Computed values

BeZnSi2As4 (I-4), Sc on Si's site; a hydrogen-like model (on r2SCAN's band mass) (remark: a hydrogen-like estimate); defect's acceptor level, above the valence-band top: 0.05 eV; defect's deepest level, from the nearer band edge: 0.05 eV
ordered ZnSnSb1.5As0.5 (#5), Sn-site vanadium; r2SCAN+rVV10, against HSE06's band edges; defect's acceptor level, above the valence-band top: 0.04 eV; defect's deepest level, from the nearer band edge: 0.04 eV
B3 Si1 (#74), Si-site Zn; r2SCAN, against HSE06's band edges; defect's acceptor level, above the valence-band top: 1.44 eV; defect's deepest level, from the nearer band edge: 0.74 eV
As1 S2 (#4), As-site In; r2SCAN+rVV10, against HSE06's band edges; defect's acceptor level, above the valence-band top: 1.37 eV; defect's deepest level, from the nearer band edge: 0.69 eV
CuAu-I ordered In0.5Ga0.5As, As-site Si; r2SCAN+rVV10, against HSE06's band edges; defect's acceptor level, above the valence-band top: 0.07 eV; defect's deepest level, from the nearer band edge: 0.07 eV
ordered Cd0.875Zn0.125Te (#216), Cd-site K; r2SCAN+rVV10, against HSE06's band edges; defect's acceptor level, above the valence-band top: 0.55 eV; defect's deepest level, from the nearer band edge: 0.55 eV; peak of the defect's emission: 0.84 eV; defect's classical barrier to capture: 0.81 eV
As4 Be1 Cd1 Si2 (#82), Si-site Ga; a hydrogen-like model (on r2SCAN's band mass) (remark: a hydrogen-like estimate); defect's acceptor level, above the valence-band top: 0.03 eV; defect's deepest level, from the nearer band edge: 0.03 eV
Zn3Mo2O9 (zinc molybdenum oxide) (#11), interstitial O; r2SCAN, against HSE06's band edges; defect's acceptor level, above the valence-band top: 2.17 eV; defect's deepest level, from the nearer band edge: 2.24 eV
beta-CdP2 (P43212), Ag on Cd's site; r2SCAN, against HSE06's band edges; defect's acceptor level, above the valence-band top: 0.47 eV; defect's deepest level, from the nearer band edge: 0.47 eV; peak of the defect's emission: 1.57 eV; defect's classical barrier to capture: 5.96 eV
ordered CdSn0.5Si0.5P2 (#82), Sn-site Ti; r2SCAN, against HSE06's band edges; defect's acceptor level, above the valence-band top: 1.37 eV; defect's deepest level, from the nearer band edge: 0.58 eV
As2 Ge2 Se5 (#164), As-site Fe; r2SCAN+rVV10, against HSE06's band edges; defect's acceptor level, above the valence-band top: 0.06 eV; defect's deepest level, from the nearer band edge: 0.29 eV
Al1 As1 Se1 Zn1 (#160), Al-site Fe; r2SCAN, against HSE06's band edges; defect's acceptor level, above the valence-band top: 1.39 eV; defect's deepest level, from the nearer band edge: 1.02 eV